Computed values

Formula & Symmetry & System & Method & Remark & Result \\
\hline
HfTiV2O8 & Cmmm & (100) surface, 9.7 Å film & HSE06 hybrid DFT & - & largest on-site spin moment 0.866 μB \\
tetragonal ScZr$_{4}$N$_{4}$(001) slab & I4/m & 6.8 Å film & r2SCAN+SOC & - & average DOS within approximately ±0.2 eV of the Fermi level 0.407 states/eV per atom \\
tetragonal KInTe$_{2}$ & I4/mcm & - & GGA-PBEsol & - & bulk modulus B$_{0}$ 19 GPa \\
monoclinic TaMo$_{4}$S$_{6}$Se$_{4}$ & Cm & P on the Se site (site 2 of 4), 1 in 8 & r2SCAN+D3(BJ) & - & average DOS within approximately ±0.4 eV of the Fermi level 0.290 states/eV per atom \\
trigonal Sr$_{2}$In & P31m & - & r2SCAN meta-GGA & - & average DOS within approximately ±0.4 eV of the Fermi level 0.853 states/eV per atom \\
orthorhombic Bi$_{3}$InTe$_{6}$ & Cmc2$_{1}$ & - & HSE06 hybrid DFT & - & average volume per atom 36.0 Å^3/atom \\
orthorhombic Ba$_{2}$Zn$_{3}$In$_{4}$Ga & C222 & Ag on the In site (site 2 of 3), 1 in 12 & DFT-LDA & - & average DOS within approximately ±0.4 eV of the Fermi level 0.415 states/eV per atom \\
monoclinic MnPtS$_{4}$ & P2/m & - & PBEsol+DMFT & - & long-time d-shell moment in the paramagnet (maximum over sites) 3.243 μB; maximum short-time (τ = 0) d-shell moment 3.464 μB \\
CaPtAs & P-6m2 & (11-20) surface, 10.5 Å film & HSE06 hybrid DFT & - & work function Φ 4.15 eV \\
trigonal MgZn$_{2}$P$_{2}$(11$\bar{2}$0) slab & P$\bar{3}$m1 & 3.9 Å film & r2SCAN meta-GGA & - & ionization potential (IP) 5.24 eV \\
TiCoGe & P63mc & (10-10) surface, 6.9 Å film & HSE06 hybrid DFT & - & work function Φ 4.62 eV \\
monoclinic ordered Sc$_{0.875}$Ga$_{0.125}$N & C2/m & neutral Ga antisite on the Sc site (site 3 of 4), 32-atom cell, from the pure elements & MACE-MPA-0 (machine-learned potential) & - & formation enthalpy 4.15 eV \\
tetragonal TaVRh$_{6}$ & P4/mmm & - & r2SCAN meta-GGA & - & unit-cell edge length a 5.408 Å; c-axis length 3.816 Å \\
monoclinic Ba$_{3}$Pd$_{2}$Cu$_{2}$(010) slab & C2/m & 10.9 Å film & vdW-DF2 & - & average DOS within approximately ±0.2 eV of the Fermi level 0.541 states/eV per atom \\
hexagonal KAuTe & P6$_{3}$/mmc & As on the Te site, 1 in 8 & PBEsol0 & doubtful & net spin magnetic moment per cell 0.000 μB; largest on-site spin moment 0.000 μB \\
β-Mn-type Mo$_{3}$Al$_{2}$C & - & Na on the Mo site, 1 in 12 & r2SCAN meta-GGA & - & energy of substitution 2.02 eV \\
La$_{3}$Ag$_{2}$Al$_{4}$ & - & slab model of the (001) surface, about 8 Å thick (on the ordered crystal's own axes) & HSE12s & - & calculated band gap 0.00 eV \\
CmO2 & Fm-3m & (110) surface, 9.5 Å film & GGA-PBEsol & doubtful & work function Φ 4.42 eV \\
triclinic Ni$_{2}$Cu$_{13}$ & P$\bar{1}$ & neutral Cu antisite on the Ni site, 30-atom cell, Cu-rich & PET-OMAD-S (machine-learned potential) & - & formation enthalpy -0.03 eV \\
tetragonal Pt$_{5}$Ni$_{4}$Cu & P4/mmm & - & r2SCAN+rVV10 & - & average volume per atom 13.0 Å^3/atom \\
hexagonal ScTiIr & P$\bar{6}$2m & - & HSE06 hybrid DFT & - & average DOS within approximately ±0.2 eV of the Fermi level 0.821 states/eV per atom \\
tetragonal Ga$_{2}$AlP$_{3}$ & I$\bar{4}$m2 & - & GGA-PBEsol & - & static dielectric constant 11.9 \\
monoclinic Zn$_{3}$CdHgSeTe$_{4}$ & Pm & - & HSE06 hybrid DFT & doubtful: it includes the strain energy of another functional's geometry & E$_{mix}$ (ref. Cd$_{4}$HgSeTe$_{4}$ and Zn$_{4}$HgSeTe$_{4}$, both R3m) 11.91 meV atom⁻¹ \\
monoclinic La$_{2}$Pd$_{2}$Au$_{3}$ & C2/m & neutral missing Pd atom, 28-atom cell, from the pure elements & HSE06 hybrid DFT & doubtful: it includes the strain energy of another functional's geometry & formation enthalpy 1.32 eV \\
monoclinic Mg$_{6}$S$_{5}$Se(010) slab & C2/m & 16.6 Å film & WC & - & CBM depth below vacuum 3.33 eV \\
hexagonal Sc$_{2}$CoAl$_{3}$ & P6$_{3}$/mmc & neutral Al antisite on the Co site, 36-atom cell, from the pure elements & PET-OMat-S (machine-learned potential) & - & formation enthalpy 0.50 eV \\
monoclinic Mo$_{4}$Pd$_{3}$Pt$_{5}$ & C2 & - & GGA-PBEsol & - & ΔE$_{f}$ -0.31 eV/atom \\
cubic ScAu$_{2}$Zn & Fm$\bar{3}$m & - & HSE06 hybrid DFT & - & average DOS within approximately ±0.4 eV of the Fermi level 0.405 states/eV per atom \\
rhombohedral ZnInPS(11$\bar{2}$0) slab & R3m & 16.0 Å film & vdW-DF2 & doubtful: it includes the strain energy of another functional's geometry & surface energy per unit area 0.49 J/m2 \\
Mn2VSi & F-43m & - & MACE-MPA-0 (machine-learned potential) & - & E$_{mix}$ (ref. Mn$_{3}$Si and V$_{3}$Si, both Fm$\bar{3}$m) 24.15 meV atom⁻¹ \\
tetragonal V$_{4}$AgTe$_{8}$ & I$\bar{4}$m2 & - & DFT-LDA & - & average DOS within approximately ±0.4 eV of the Fermi level 0.585 states/eV per atom; spin polarization ratio near the Fermi energy 21.12 %; largest on-site spin moment 1.889 μB \\
trigonal SiBiTe$_{3}$ & P$\bar{3}$1m & two-dimensional (2D) nanosheet, 2 layers & DFT-LDA & - & cleavage energy 0.19 J/m2 \\